Simulation summary

At the r2SCAN level, WMo2Ni2 (I4mm) (-2.4% uniaxial strain along [001], other dimensions held) shows a mean distance to the nearest neighbour of 2.509 Å, a shortest distance from Ni to its first shell of neighbours of 2.463 Å and a longest distance from Ni to its first shell of neighbours of 3.128 Å.